Computed values

We ran HSE06 + Boltzmann transport with a constant mean free path on LuAlSi (Cmcm, orthorhombic) (DFT-r2SCAN optimised structure, a0 < c0 < b0) (remark: the same calculation in r2SCAN missed its lab check; the mean Hall coefficient's sign depends on the scattering that is assumed; so anisotropic that a polycrystal's value can lie far from the mean) and found that its ordinary low-field Hall coefficient RH for B ∥ a at 295 K (negative for electrons) is -0.006 ×10⁻¹⁰ m³/C, its ordinary RH (B ∥ b, B → 0, 295 K) is -0.588 ×10⁻¹⁰ m³/C, its low-field ordinary RH (295 K, H ∥ c) is 5.46 ×10⁻¹⁰ m³/C and its direction-averaged ordinary low-field Hall coefficient RH at 295 K (negative for electrons) is 1.62 ×10⁻¹⁰ m³/C.
We ran PBEsol on r²SCAN geometries on a copper-on-nitrogen substitution (Cu_N) in Ta2N (P-31m, trigonal) (most stable of the symmetry-inequivalent sites) (remark: not checked against measurements) and found that its solution energy of Cu relative to bulk Cu and N2 is 6.51 eV.
When a surface Ru atom (bonded to 6 Al and 4 Ru, and to N and Si of the adsorbate; 0.2 Å above the adsorbate-free surface's top heavy atom; one of 2 alike) beside intact adsorbed SiH2(NMe2)2 on clean RuAl(110) surface (areal coverage of 1.00 per square nanometer) is calculated with r²SCAN+rVV10 (remark: at best metastable, as a reacted form is lower), the shortest Ru-Al bond distance is 2.58 Å, the longest Ru-Al bond distance is 2.75 Å, the minimum Ru–Ru bond length is 2.91 Å, the d_max(Ru–Ru) is 3.14 Å, the Ru–N(ads) bond length is 2.17 Å and the Ru–Si(ads) bond length is 2.62 Å.
We ran r²SCAN on a Zn atom (bonded to 4 O; 2.96 Å from the defect) at an O vacancy (charge +2; the missing O was bonded to 1 In, 1 Ga and 1 Zn; nearest metals In at 2.2 Å, Zn at 2.7 Å, Ga at 2.8 Å, Zn at 3.0 Å and Zn at 3.2 Å) in amorphous InGaZnO4 of low density (5.24 g/cm³) (remark: such values missed their lab check; a learned potential made the glass) and found that its ⁶⁷Zn NQCC (C_Q) is -17.7 MHz and its quadrupole asymmetry parameter η is 0.70.
When the asymmetric Σ3 [1-10] tilt grain boundary with (77-5)/(-1 -1 11) boundary planes in fcc Rh is calculated with LAK + Landauer transport (remark: the same calculation in r2SCAN missed its lab check), the RA is 0.333 fΩ m², the 1 − T̄ for electrons incident from the (77-5) grain (T̄ = mean transmission probability) is 41.8 %, the 1 − T̄ for electrons incident from the (-1 -1 11) grain (T̄ = mean transmission probability) is 45.4 % and the Landauer conductance per unit area is 1.311 ×10¹⁵ S/m².
We ran RPBE//rev-vdW-DF2 on the reaction 14 Al(CH3)2Cl(g) + TiI4(g) → Al3Ti(s) + 7 Al(CH3)Cl2(g) + 4 AlI(g) + 21 CH3(g) (remark: this method missed its lab check, putting depositions too far uphill) and found that its E_elec(products) − E_elec(reactants) is 40.77 eV, its thermodynamic driving force as ΔG of reaction at 200 °C, each gas at 1 bar is 28.22 eV, its thermodynamic driving force as ΔG of reaction at 300 °C, each gas at 1 bar is 26.03 eV and its thermodynamic driving force as ΔG of reaction at 400 °C, each gas at 1 bar is 23.84 eV.
When a neutral Tc atom interacting with a neutral Pb atom in vacuum (lowest state found, E(AB) − E(A) − E(B)) is calculated with scalar-relativistic r²SCAN (remark: not checked against measurements; r2SCAN's free Tc atom has a configuration that isn't the lowest in CCSD(T); lacks spin-orbit coupling, which matters here), the interaction energy at a separation of 1.8 Å is 9.175 eV, the interaction energy at a separation of 2 Å is 1.970 eV, the interaction energy at a separation of 2.2 Å is -1.214 eV and the interaction energy at a separation of 2.4 Å is -2.401 eV.
When the reaction Mo((CH3)3CN)(N(CH3)2)* → Mo((CH3)3CN)* + N(CH3)2* on Si-terminated hexagonal MoSi2(10-11) is calculated with harmonic transition-state theory on optB88-vdW//rev-vdW-DF2 (remark: the same calculation in rev-vdW-DF2 missed its lab check on barriers; the surface itself rearranges; no saddle, and the path may rise further), the log10 of the rate constant of the forward reaction in s⁻¹ at 200 °C is 8.5, the log10 of the rate constant of the forward reaction in s⁻¹ at 300 °C is 9.5, the log10 of the rate constant of the forward reaction in s⁻¹ at 400 °C is 10.3 and the log10 of the backward rate constant in site⁻¹ s⁻¹ at 300 °C and unit coverages is 5.4.
We ran DD-PBE0 on HSE06 geometries on the arsenic-boron pair (As_Si–B_Si) in alpha-quartz SiO2 (P3_221, trigonal) (charge +1, spin 1/2, about C1 symmetry, nucleus: O with 2 Si at 1.61 to 1.63 Å, 2.63 Å from the atom with the most spin) (remark: HSE06, which gave the structure, may spread the hole too far) and found that its ¹⁷O isotropic hyperfine coupling constant is -9.89 MHz, its axial component of the ¹⁷O hyperfine tensor, (A∥ − A_iso)/2 is -4.74 MHz, its ¹⁷O quadrupole coupling constant is -5.80 MHz and its net spin within the atom's Voronoi cell is 0.024 electrons.
We ran r²SCAN+rVV10 on the clean InP(110) surface after uptake of 12.2 Cl atoms/nm² (1.47 nm² slab cell) (remark: a rebuilt layer, which a real surface needn't reach) and found that its mean Bader charge before modification of surface In bonded to 1 Cl of the added atoms is 0.93 e, its Q_Bader (mean, after modification) of surface In bonded to 1 added Cl is 1.11 e, its average initial length of the In–P back bonds left unbroken by the modification, for surface In atoms that bond to 1 added Cl is 2.563 Å and its mean bond distance from surface In carrying 1 added Cl to its back-bonded P neighbors, intact bonds, after modification is 2.522 Å.
When F⁻ attack on a Si(OH)3-OSi(OH)3 cluster representing SiO2 with Si–O bond rupture in aqueous medium (4 extra explicit H2O, [etchant] = 1 M, associative pathway) is calculated with ωB97M-V/SMD//B3LYP-D4 (remark: this method missed its lab check), the E_elec(RC) rel. to isolated reactants is -87.1 kJ/mol, the electronic energy of the Si–F bond-forming first transition state with respect to the separated reactants is -71.5 kJ/mol, the adduct-intermediate electronic energy measured from the reactants at infinite separation is -85.3 kJ/mol, the Eel(TS2, Si–O cleavage) − Eel(separated reactants) is -38.9 kJ/mol and the electronic energy of the product complex relative to the isolated reactants is -57.9 kJ/mol.
We ran DD-r²SCAN on the zirconium-hydrogen pair (Zr_Hf–H_i) in monoclinic HfO2 (total magnetic moment 1 μB for q = 0 and 0 μB for q = -1, metastable configuration at q = 0) (remark: one charge is never the lowest (negative U); such values missed their lab check) and found that its photon energy of vertical emission on electron capture at charge 0, if radiative is 1.35 eV and its vertical absorption energy for exciting an electron from the defect at charge -1 to the conduction band is 5.20 eV.
We ran PBEsol on r²SCAN+rVV10 geometries on a pair of Mg and Hf atoms, each substituting for Ga, at the 180° domain wall on the (10-10) plane of wurtzite GaN (zigzag IDB*, defect charge 0 e, positions (0.333, 0.667, 0) and (-0.667, -0.333, 0) in fractions of the non-polar parent unit cell, 1 defect/99 Å² of domain wall, wall constrained to stay flat while moving) (remark: not checked against measurements) and found that its Ea for domain-wall motion past the defect (overall, easy direction) is 3.456 eV, its highest overall energy barrier for domain-wall motion past the defect in the harder direction is 3.542 eV and its total barrier to moving the same area of domain wall with no defect present is 3.305 eV.
We ran ωB97M-V//PBE0-D3(BJ) on the gas-phase reaction Cr(dmap)3 → Cr(dmap)2 + dmap (dmap: 1-dimethylamino-2-propoxo) (remark: not checked against measurements) and found that its BDE at 298 K is 288.9 kJ/mol, its Gibbs free energy of reaction at 298 K and 1 bar is 214 kJ/mol, its Gibbs free energy of reaction at 500 K and 1 bar is 164 kJ/mol and its Gibbs free energy of reaction at 700 K and 1 bar is 114 kJ/mol.
We ran r²SCAN on an In atom (neighbours O at 2.07, 2.10, 2.20, 2.26 and 2.31 Å; nearest metal Zn at 3.18 Å; 5.22 Å from the defect) at an O vacancy (charge +1; the missing O was bonded to 1 Ga and 3 Zn; nearest metals Ga at 1.8 Å, Zn at 1.9 Å, Zn at 2.4 Å, Zn at 2.4 Å and Zn at 3.3 Å) in amorphous In-Ga-Zn-O (In:Ga:Zn = 2:1:3) (remark: a learned potential made the glass; it may ionize in a larger cell; this form is never the stable one in HSE06) and found that its local s spin magnetization inside the PAW sphere is 0.002 electrons, its p-orbital spin population in the atom's PAW sphere is 0.001 electrons and its nd↑ − nd↓ in the atom's PAW sphere is 0.000 electrons.
We ran HSE on Sb on Al's site in alpha-Al2O3 (R-3c) (in its lowest form at each charge) (remark: the supercell may bias an open shell's anisotropy; not checked against measurements) and found that its strain derivative of the defect formation energy, dE_f/dε, for biaxial tension in the (001) plane, q = -1, EF at the VBM is -653 meV/% and its first derivative of the defect formation energy with respect to tensile strain, [100] uniaxial stress, q = -1, Fermi level pinned at the top of the valence band is -229 meV/%.
We ran LAK on r²SCAN geometries on an O atom (bonded to 1 Ga and 2 Zn; 3.31 Å from the defect) at interstitial H (charge -1; as H on metal; nearest metals Ga at 1.6 Å, Zn at 2.1 Å, In at 2.7 Å, Zn at 3.2 Å and Ga at 3.3 Å) in amorphous In-Ga-Zn-O (In:Ga:Zn = 1:3:6) (remark: such values missed their lab check; a learned potential made the glass; usually not the lowest form at this charge; includes a lasting rearrangement of the glass) and found that its ¹⁷O NMR quadrupolar coupling parameter C_Q is 3.61 MHz.
We ran B2GP-PLYP-D3(BJ)//ωB97X-D3(BJ) on free-electron attachment to gas-phase Ge(NH2) producing the atomic germanium anion and neutral NH2 (remark: not checked against measurements) and found that its thermodynamic energy threshold E_thr at 0 K is 2.48 eV.
We ran transition-state theory with Eckart tunneling on ωB97M-V//ωB97X-D3(BJ) on the gas-phase silylation SiF4 + SiH4 → SiH3SiF3 + HF (remark: not checked against measurements) and found that its log10(k∞/k_coll) at 100 °C is -43.7, its log10(k∞/k_coll) at 200 °C is -35.2, its log10(k∞/k_coll) at 300 °C is -29.5 and its log10(k∞/k_coll) at 400 °C is -25.5.
We ran LAK on r²SCAN geometries on an O atom (neighbours Zn at 2.08 Å (which has 4 O), In at 2.11 Å (6 O), In at 2.16 Å (5 O), Zn at 2.38 Å (5 O); 2.33 Å from the defect) at interstitial H (charge 0; as H on metal; nearest metals Zn at 1.7 Å, In at 2.5 Å, In at 2.7 Å, Zn at 2.9 Å and In at 3.1 Å) in amorphous In-Ga-Zn-O (In:Ga:Zn = 4:1:1) (remark: a learned potential made the glass; the structure isn't a minimum in HSE06; this form is never the stable one in HSE06) and found that its local s spin magnetization inside the PAW sphere is 0.006 electrons and its p-orbital spin population in the atom's PAW sphere is 0.154 electrons.
We ran r²SCAN+rVV10 on a single Cu adatom at a close-packed step of W(110) (remark: this method missed its lab check on barriers; the slab's magnetism may be an artefact) and found that its diffusion barrier for hops on the terrace above the step is 0.317 eV, its hopping activation energy along the base of the step is 0.406 eV, its descent saddle-point energy for the hop mechanism, relative to the upper-edge adsorption site is 0.518 eV and its ES barrier for descent by hopping, E_saddle(step) − E_saddle(terrace) is 0.302 eV.
When ZrCu2Cd (Fm-3m) (r2SCAN structure) is calculated with LAK + Boltzmann transport with a constant mean free path (remark: not checked against measurements), the orbital MR (B ⊥ I, Bλ = 100 T nm, three-axis average) is 0.91 %, the orbital MR (B ⊥ I, Bλ = 1000 T nm, three-axis average) is 48 %, the relative resistivity change from orbital motion in a longitudinal magnetic field, averaged over three axes at Bℓ = 100 T nm is 0.22 % and the relative resistivity change from orbital motion in a longitudinal magnetic field, averaged over three axes at Bℓ = 1000 T nm is 4.2 %.
When an isolated pair of neutral Br and Os atoms (lowest electronic state found, positive if the Os end is positive) is calculated with scalar-relativistic r²SCAN, the permanent dipole moment (PDM) at R = 0.8 Å is -1.95 D, the permanent dipole moment (PDM) at R = 0.9 Å is -1.09 D, the permanent dipole moment (PDM) at R = 1 Å is -1.78 D, the permanent dipole moment (PDM) at R = 1.1 Å is -1.51 D, the permanent dipole moment (PDM) at R = 1.2 Å is -0.92 D and the permanent dipole moment (PDM) at R = 1.3 Å is -0.55 D.
We ran r²SCAN+rVV10 on BCl3 adsorbed on the bare (100) facet of Cu (intact molecule, surface coverage 0.99 nm^-2) and found that its total Bader charge summed over the adsorbate atoms, net of nuclear charge is -0.64 e and its ΔΦ is 0.06 eV.